DFT results

Crystal & Space group & System & Method & Remark & Result \\
\hline
amorphous phase of InGaZnO$_4$ (270 K/ps quench) & - & O atom (bonded to 2 Ga and 1 Zn; 2.36 Å from the defect) at interstitial H (charge +1; as a hydroxyl; nearest metals Ga at 2.3 Å, In at 2.5 Å, Ga at 2.5 Å, Zn at 2.6 Å and Ga at 2.7 Å) & DFT (r2SCAN) & not checked against measurements; a learned potential made the glass; without the cell's charged background, about 0.2 eV higher per unit of positive charge; with the core hole its sign may differ & initial-state chemical shift of the O 1s binding energy from its mean in the defect-free film -0.05 eV; initial-state chemical shift of the O 1s XPS binding energy from the same atom's defect-free value 0.34 eV \\
bare tungsten(110) & - & reaction HfCpCl3 → C5H4Cl3Hf* + H* (by C-H scission; HfCpCl3 = trichloro(cyclopentadienyl)hafnium), 10 Pa gas pressure, 1.13 nm² cell & transition-state theory on r²SCAN+rVV10 & this method missed its lab check on sticking probabilities; a lower path may exist; the adsorbed molecule has a nearly broken bond; with estimated vibrations & Arrhenius activation energy referenced to the adsorbed state at 250 °C 0.38 eV; log10 of the prefactor of the reaction from the adsorbed state in s⁻¹ at 250 °C 12.7; log10(k/s⁻¹) from the adsorbed state at 250 °C 9.0 \\
reaction Al(acac)(CH3)2* → Al(acac)(CH3)* + CH3* on Rh(211) & - & acac: acetylacetonate & rev-vdW-DF2 & this method puts whole depositions too far uphill & energy change of the surface reaction, each species adsorbed on its own -1.26 eV \\
bixbyite indium(III) oxide & Ia$\bar{3}$, cubic & carbon substituting for oxygen complexed with molybdenum substituting for indium, charge +3, C1 symmetry, local vibrational mode: the 2nd highest of 2 & DFT (r2SCAN) & its lab check passed, but had no case like this & ω$_{harm}$ 687 cm-1; harmonic vibrational wavenumber after ¹²C → ¹³C isotopic substitution of the defect's C 672 cm-1 \\
wurtzite ZnO with Mg on 25% of the cation sites & - & stress-free, one quasi-random Zn36Mg12O48 cell & DFT-PBEsol & the same calculation in r2SCAN+rVV10 missed its lab check & optical dielectric constant normal to the c-axis 4.30; electronic contribution-only relative permittivity ε$_∞$,33, 3 ∥ c 4.40 \\
MoH(O)$_2$Br···AlH$_2$Br product complex formed by gas-phase ligand exchange between MoO$_2$Br$_2$ and AlH$_3$ & - & spin multiplicity 1 & PBE0-D3(BJ)//ωB97X-D3(BJ) & not checked against measurements & enthalpy minus the summed enthalpies of the isolated reactants, all at 298 K -149.8 kJ/mol \\
[Y(H$_2$O)$_8$]³⁺(aq) & - & singlet, square-antiprismatic coordination & ωB97M-V/SMD//B3LYP-D4 with no outer waters & - & HOMO eigenvalue -12.444 eV; energy of the lowest unoccupied molecular orbital (which may be diffuse) 0.208 eV; continuum solvation free energy ΔG$_{solv}$ -1834.4 kJ/mol; dipole moment (origin at the center of mass) 4.04 D \\
dissociative attachment of a free electron to TeOF$_2$ (gas phase, products TeOF⁻ and F) & - & - & PBE0-D3(BJ)//ωB97X-D3(BJ) & not checked against measurements & 0 K thermochemical threshold energy 2.07 eV \\
CH$_4$ on GaN(0001) where each top Ga atom carries either OH (three in four) or H$_2$O (one in four) & - & molecularly adsorbed at 0.95 per nm² & r²SCAN+rVV10 & not checked against measurements; the slab has an unscreened polarization field; the surface is metastable, as it has a lower form & adsorption energy, negative when adsorption is favourable -0.15 eV \\
complex of one oxygen vacancy and 2 hydrogen atoms near the a-Al$_2$O$_3$/a-In$_3$GaZn$_2$O$_8$ interface & - & in the amorphous In$_3$GaZn$_2$O$_8$, 0.4 Å away from interface 1 & HISS & one site in one model; the glass itself may hold the carrier; the passivant doesn't stay bonded at the defect; the same calculation in HSE06 missed its lab check & (+4/+2) charge transition level above the VBM of amorphous In$_3$GaZn$_2$O$_8$ 2.88 eV \\
a 4-atom Cu cluster on bare Si0.5Ge0.5(100), with buckled dimers (p(2×2)) & - & lowest form found, unreacted with the surface & DFT-PBEsol & the same calculation in r2SCAN+rVV10 missed its lab check & energy released per atom when isolated adatoms aggregate into the cluster (positive if exothermic) 0.52 eV; E$_{form}$ per atom (vs. bulk metal) 0.63 eV; E$_b$ = (E$_{slab}$ + n E$_{atom}$ − E$_{cluster}$/slab)/n 3.45 eV; fragmentation energy into adsorbed clusters of 2 and 2 atoms 0.58 eV \\
amorphous SiO$_2$ (low density) & - & one Ar atom, guest at the saddle point in one glass model's migration bottleneck, inside a ring with 8 Si and 8 O members, centred 2.74 Å from the nearest atom before gas insertion, tightest contact Ar to O 2.90 Å & r²SCAN+rVV10 & the glass is a bond-switching model & Ar Bader charge 0.00 e; largest atomic displacement u$_{max}$ (glass atoms only) 0.16 angstrom; strain energy of the glass network 0.05 eV \\
the gas-phase reaction HfCl4(OMe2) → HfCl4 + Me2O & - & - & a collision-limit estimate on PBE0-D3(BJ) & not checked against measurements & log10 of the upper limit to the high-pressure-limit rate constant (s⁻¹) at 200 °C 10.5; log10 of the upper limit to the high-pressure-limit rate constant (s⁻¹) at 300 °C 11.7; log10 of the upper limit to the high-pressure-limit rate constant (s⁻¹) at 400 °C 12.6 \\
α-Al2O3 & R-3c & C on Al's site next to Mg on Al's site, charge 0, atom: C with 3 O at 1.28 to 1.32 Å, part of the defect & DFT (r2SCAN) & - & ground-state partial charge on carbon from Bader analysis 2.32 e \\
Cu(acac)2 adsorbed on Al-terminated θ-CuAl2(001) precovered with 1.6 CH3CH(CH2)CH3 per nm² & - & 1.83 nm² cell, acac: acetylacetonate & r²SCAN+rVV10//rev-vdW-DF2 & the same calculation in rev-vdW-DF2 missed its lab check on clean surfaces; a bond is so stretched that an adsorbate may be little more than its pieces; the layer rearranges into a lower form than its reference; a pose with a barely broken bond is lower; an adsorbed state may be short-lived; it may split as it lands; it binds differently on the clean surface & change in E$_{ads}$ with respect to the pristine surface (positive = less strongly bound) -0.13 eV \\
bare molybdenum(110) & - & tetrakis(dimethylamido)hafnium adsorbed on a full inhibitor layer of acetic acid (bound by AcOH → C2H3O* + O* + ½ H2; 3.9 per nm²), less one molecule per cell,, slab cell with a surface area of 1.54 nm² & transition-state theory on rev-vdW-DF2//r²SCAN+rVV10 & not checked against measurements; with estimated vibrations & Arrhenius activation energy for molecular desorption (250 °C) 1.38 eV; log10[k$_{des}$,mol (s⁻¹)] at 150 °C 6.6; log10[k$_{des}$,mol (s⁻¹)] at 250 °C 9.8; log10[k$_{des}$,mol (s⁻¹)] at 350 °C 11.9 \\
reaction Ni(CH2CHCH2)(Cp)* → Ni(Cp)* + CH2CHCH2* on Ni/Si-terminated NiSi(111) & - & - & optB88-vdW//rev-vdW-DF2 & this method puts whole depositions too far uphill & energy change of the surface reaction, each species adsorbed on its own -2.53 eV \\
BPSG with an atomic ratio B:P:Si = 3:2:14 (modeled as Si$_{28}$B$_6$P$_4$O$_{75}$) & - & one He atom, at the bottleneck in one glass model, encircled by 5 Si, 1 B, 1 P and 7 O atoms, centred 2.16 Å from the closest atom of the undistorted host, tightest contact 2.31 Å from guest He to host O & PBE0-D3(BJ) on r²SCAN+rVV10 geometries & not checked against measurements; the glass is a bond-switching model & permeation energy barrier ΔE$_{perm}$ (top of the easiest pathway through the glass, with the free gas as zero) 0.18 eV; diffusion energy barrier ΔE$_{diff}$ (top of the easiest pathway through the glass, with the lowest-energy site as zero) 0.23 eV \\
InGaZnO4 (R3m) with Zr on 25% of the In sites (3.1×10²¹ cm⁻³) & - & crystal with Ga and Zn in separate layers, periodic array of neutral dopants, at the undoped r2SCAN lattice, no spin-orbit coupling & TASK on r²SCAN geometries & not checked against measurements & band velocity at the Fermi surface normalized to the undoped band's (corrected for the dopant array's band folding) 0.85; spectral weight of the band crossing E$_F$ after unfolding 78 %; contribution of zirconium orbitals to the band on the Fermi surface (FS) 12 %; contribution of the replaced host atom to the band at the Fermi surface before doping 5.8 % \\
interstitial H in amorphous In-Ga-Zn oxide (In:Ga:Zn = 1:4:1) & - & 174-atom sample no. 3 & r²SCAN + transition-state theory & a learned potential made the glass; the activation energy is too high, to judge by measurements & lg(D / cm² s⁻¹) at 100 °C, Fermi level at E$_C$, with trapping at charge -1 -19.6; lg(D / cm² s⁻¹) at 200 °C, Fermi level at E$_C$, with trapping at charge -1 -15.8; lg(D / cm² s⁻¹) at 300 °C, Fermi level at E$_C$, with trapping at charge -1 -13.4; lg(D / cm² s⁻¹) at 400 °C, Fermi level at E$_C$, with trapping at charge -1 -11.6 \\
amorphous Ga-Zn oxide (Ga:Zn = 2:1) & - & O atom (neighbours Ga at 1.80 Å (which has 4 O), Zn at 1.89 Å (4 O), Zn at 1.93 Å (4 O); 3.23 Å from the defect) at interstitial H (charge -1; as H on metal; nearest metals Ga at 1.6 Å, Ga at 2.1 Å, Ga at 2.9 Å, Zn at 3.1 Å and Zn at 3.2 Å) & HSE06 on r²SCAN geometries & such values missed their lab check; a learned potential made the glass; usually not the lowest form at this charge; includes a lasting rearrangement of the glass & C_Q(¹⁷O) 5.38 MHz; electric-field-gradient (EFG) asymmetry η 0.38 \\
disilicon dinitride oxide (Si$_2$N$_2$O) & Cmc2$_1$, orthorhombic & aluminum substituting for silicon complexed with hydrogen at an interstitial site, charge +1, spin 1/2, about C1 symmetry, nucleus: N with 2 Si at 1.77 Å and 1 Al at 1.88 Å, with the most spin & hybrid DFT (HSE06) & - & ¹⁴N HFC principal value A$_{ii}$ (lowest in magnitude) -12.0 MHz; nitrogen-14 hyperfine interaction tensor eigenvalue with the middle absolute value -12.1 MHz; largest-magnitude principal component of the nitrogen-14 hyperfine interaction 95.2 MHz; core spin-polarisation contribution to the ¹⁴N Fermi contact term -35.3 MHz \\
zinc blende Ga0.75Sc0.25N with In on 16.7% of the cation sites & - & stress-free, one quasi-random Ga28Sc12In8N48 cell & DFT (r2SCAN) & not checked against measurements & energy referenced to the wurtzite polymorph 47.8 meV per formula unit \\
the reaction TiHCpCl2* → TiCpCl2* + H* on Al-terminated γ-TiAl(110) & - & - & harmonic transition-state theory on r²SCAN+rVV10//rev-vdW-DF2 & the same calculation in rev-vdW-DF2 missed its lab check on barriers; the energy of spin polarization is rev-vdW-DF2's; no saddle was found on the path; the slab's lower magnetic state isn't used & log10(k$_f$/s⁻¹) at 200 °C 12.9; log10(k$_f$/s⁻¹) at 300 °C 13.0; log10(k$_f$/s⁻¹) at 400 °C 13.1; common logarithm of the rate constant of the back reaction in s⁻¹ per site, at 300 °C and unit coverages 11.0 \\
gaseous Pt & - & name: platinum atom & ωB97M-V//ωB97X-D3(BJ) & not checked against measurements; a ground state's spin is unsure & electron affinity E(optimized neutral) − E(optimized anion) 1.74 eV \\
HfSiO4 & I41/amd & vacancy of Si, charge -3, spin 1/2, about Cs symmetry, nucleus: O with 2 Hf at 2.05 to 2.13 Å and 1 O at 2.22 Å, with the most spin & hybrid DFT (HSE06) & this charge is never the stable one & ¹⁷O A-tensor eigenvalue of smallest magnitude 60.1 MHz; ¹⁷O A-tensor eigenvalue of intermediate magnitude 62.4 MHz; ¹⁷O principal hyperfine coupling constant (largest in magnitude) -330 MHz; core-polarization contribution to the ¹⁷O isotropic hyperfine coupling constant 112 MHz \\
hydrogen-occupied oxygen vacancy (one H) in a-In-Ga-Zn-O, metal atomic ratio In:Ga:Zn = 1:3:6 & - & averaged over sites & HISS & a learned potential made the glass; not checked against measurements; some of its traps are shallow in r2SCAN, and may ionise in a larger cell & trap depth E$_c$ − E$_t$ (+/-) -0.20 eV; depth of the ε(+1/-1) transition level below the CBM, after any downhill hop at each charge -0.24 eV \\
the reaction AlClI3* → AlClI2* + I* on Al-terminated Al3Ta(110) & - & - & rev-vdW-DF2 & this method puts whole depositions too far uphill; a bond is so stretched that an adsorbate may be little more than its pieces & energy change of the surface reaction, each species adsorbed on its own -0.72 eV \\
free-standing (110) slab of tetragonal (P42/nmc) Hf$_{0.5}$Zr$_{0.5}$O$_2$ with 6 cation layers & - & indices in the a, b, c = 3.6, 3.6, 5.2 Å setting, Hf/Zr alternating plane by plane, after adsorption of 2 NH$_3$ per side per 26 Å² cell & r²SCAN+rVV10 & not checked against measurements; it may have no barrier to the lower form; only metastable & mean effective coordination number CN_eff for cation plane 1 from the top surface and its counterpart from the bottom surface 6.7; mean effective coordination number CN_eff for cation plane 2 from the top surface and its counterpart from the bottom surface 6.6; mean effective coordination number CN_eff for cation plane 3 from the top surface and its counterpart from the bottom surface 6.8 \\
amorphous Si$_{46}$N$_{32}$C$_{26}$H$_{28}$ (SiCN:H, [H] = 21 at.%) & - & reaction Si-C + NH3 → Si-NH2 + H-C of one molecule with one Si-C bond, site selected as typical, Si–C distance 1.9 Å, first shell of 2 N and 2 C for the attacked Si, 2 H and 2 Si for the leaving C, Si–C–neighbor angles 107°, 110°, 112° & PBE0-D3(BJ) on r²SCAN+rVV10 geometries & the glass is a bond-switching model; this glass's gap and easiest reactions may be those of defects & calculated zone-center band gap of the bare supercell before adding the molecule 3.19 eV; calculated zone-centre energy gap of the cell before the neighbouring molecule reacts 2.97 eV; calculated supercell band gap at Γ in the product state 3.34 eV \\
vapor-phase elimination of atomic F from MoOF to give MoO & - & - & CCSD(T)//ωB97X-D3(BJ) & not checked against measurements; some of this molecule's thresholds have a large triples correction & bond dissociation energy (BDE) at 0 K 6.05 eV \\
monoclinic HfO2 & P21/c & As on O's site, on the O site with 3 Hf neighbours at a mean 2.08 Å, net spin 0 μB at charge +7 and 1 μB at charge +6 & DFT (r2SCAN) & it has rearranged away from the named sites; one charge is never the lowest (negative U); an unsure charge correction & ΔQ in the one-dimensional configuration coordinate diagram (+7/+6) 6.31 amu^½ Å; peak atomic displacement for the +7/+6 charge-state pair 0.57 angstrom \\